When ZrNb2C3 (space group Immm) is calculated with PBE, the average distance between Nb and its 6 nearest neighbours is 2.266 angstrom.
When TaNb3P4 (space group C2) is calculated with PBEsol, the average distance between Nb and its 6 nearest neighbours is 2.521 angstrom and the average distance between Ta and its 6 nearest neighbours is 2.520 angstrom.
We ran PBEsol on Ti2NbVO8 (space group Cmm2) and found that its average distance between Nb and its 6 nearest neighbours is 1.984 angstrom.